Q: What does HSEsol give for a (11-20)-oriented surface of GeSi2 [P3m1] (H-passivated thin film, t = 3.9 Å)?
A: The calculated band gap is 2.82 eV.

Task: estimate the DFT-PBE result for In2Al3As4Sb [Cm].
Answer: calculated band gap 0.48 eV

Q: What does DFT-PBE give for RuIr2NiAl4 [R-3m]?
A: The calculated band gap is 0.00 eV.

Q: What does DFT (r2SCAN) give for a (100)-oriented surface of BaIn4 [I4/mmm] (4.9 Å thick film)?
A: The calculated band gap is 0.00 eV.